Simulation summary

formula  case  functional  remark  specific surface energy (mean of both faces, relative to the crystal and free HCl and H2O at 0 K) [J m-2]  formation energy relative to bulk monoclinic P21/c and gas-phase HCl and H2O at 0 K [meV per cation]  bulk energy of the parent phase with respect to monoclinic P21/c bulk [meV per cation]  magnitude of the vacuum-level step across the film [eV]
a free-standing (100) film of 8 cation layers cut from tetragonal (P42/nmc) Hf0.5Zr0.5O2  indexed on a 3.6 × 3.6 × 5.2 Å cell, Hf and Zr in alternate planes, with 1 × (O replaced by 2 Cl) on each face per 37 Å² cell  PBEsol on r2SCAN+rVV10 geometries  not checked against measurements  0.5  240.0  106.7  0.00